| Formula | Space group | System | Method | Frequency of the lowest Γ-point optical mode (negative values denote imaginary frequencies) [cm⁻¹] |
|---|---|---|---|---|
| PbTe (lead telluride) | P6₃mc | at the lattice parameters of HgTe | DFT-r2SCAN | -43.46 |